Q: What does r²SCAN give for ordered Hf0.5Ti0.5Si (space group P4/mmm)?
A: The ΔHf is -0.5 eV per atom.

Q: What does r²SCAN+SOC give for Pd2AuCuSn (space group P3m1) (remark: doubtful: it includes the strain energy of another functional's geometry)?
A: The ΔHf is -0.1 eV per atom.